DFT results

[PBEsol] TiTaNb2N4 (#99) (remark: without LO-TO splitting): maximum zone-center phonon frequency (no LO-TO splitting) = 621 cm^-1
[LDA] AlN, +2% biaxial strain in the (0001) plane, other dimensions held: electron band mass = 0.30 mₑ
[r2SCAN] TiMo3 (#123) (remark: without LO-TO splitting): maximum zone-center phonon frequency (no LO-TO splitting) = 307 cm^-1
[LAK] CuAu-ordered Ga0.5Al0.5N, +1.6% biaxial strain in the (001) plane: electron band mass = 0.26 mₑ